When ordered ScGa0.5Al0.5S3 (space group R3, No. 146) (-1% axial strain in the [0001] direction) is calculated with DFT-PBEsol, the volume is 19.1 Å³/atom.

We ran rev-vdW-DF2 on ordered W0.5Mo0.5Te2 (space group P-6m2, No. 187) ((0001)-plane biaxial strain: +3%, cell clamped out of plane) (remark: without LO-TO splitting) and found that its maximum zone-center phonon frequency (no LO-TO splitting) is 276 cm⁻¹.

We ran DFT-PBE on NiP2S4 (space group C2/m, No. 12) and found that its electronic density of states near the Fermi level (within about 0.2 eV) is 0.230 states/eV per atom.

We ran GFN1-xTB (tight binding) on ordered AlP0.375As0.625 (space group P2, No. 3) and found that its bulk modulus B is 69 GPa.

We ran DFT (LDA) on Ga7CCl12 (space group R-3, No. 148) (under an applied pressure of 8 GPa) and found that its electronic density of states near the Fermi level (within about 0.4 eV) is 0.175 states/eV per atom.

We ran DFT-PBEsol on Na2MgF4 (space group I4/mmm, No. 139) and found that its elastic stiffness coefficient c13 is 32.29 GPa, its elastic stiffness coefficient c33 is 114.5 GPa, its elastic stiffness coefficient c44 is 26.50 GPa, its VRH Poisson's ratio is 0.266, its isotropic aggregate VP is 6.099 km s⁻¹ and its transverse wave speed cT in a polycrystalline solid is 3.443 km s⁻¹.

When CoPdSbAs (space group Pmm2, No. 25) is calculated with revTPSS, the electronic density of states near the Fermi level (within about 0.2 eV) is 0.592 states/eV per atom.

We ran rev-vdW-DF2 on TiSSe (space group P3m1, No. 156) (lattice parameters set to HfSSe values) and found that its elastic stiffness coefficient c33 is 13.23 GPa, its elastic stiffness coefficient c44 is 8.12 GPa and its VRH Poisson's ratio is 0.107.

When Zr2PtNiSi4 (space group Pm, No. 6) ((001)-plane biaxial strain: +2%, cell clamped out of plane) is calculated with DFT-PBE, the average nearest-neighbor distance ⟨dNN⟩ is 2.553 Å, the shortest Ni nearest-neighbour distance is 2.428 Å and the longest Ni bond length in the first coordination shell is 2.885 Å.

When Pb2SnZrO6 (space group Fm-3m) is calculated with DFT-PBE (remark: without LO-TO splitting), the maximum zone-center phonon frequency (no LO-TO splitting) is 780 cm⁻¹.

We ran GFN1-xTB (tight binding) on GeSi2 (space group C2/m, No. 12) (-1.5% biaxial strain parallel to (001)) and found that its lowest zone-center optical phonon frequency (negative if imaginary) is 83.49 cm⁻¹.

We ran DFT (LDA) on Ge2SiC (space group P-6m2, No. 187) (under an applied pressure of 1.5 GPa) (remark: without LO-TO splitting) and found that its maximum zone-center phonon frequency (no LO-TO splitting) is 510 cm⁻¹.